{"formula": "zincblende GaAs", "sg": "F-43m", "case": "Pt interstitial, electrically neutral", "xc": "hybrid DFT (HSE06)", "interatomic separation r(Pt-Ga) for the 3 Ga atoms closest to Pt [Å]": 2.48, "interatomic separation r(Pt-As) for the 3 As atoms closest to Pt [Å]": 2.51}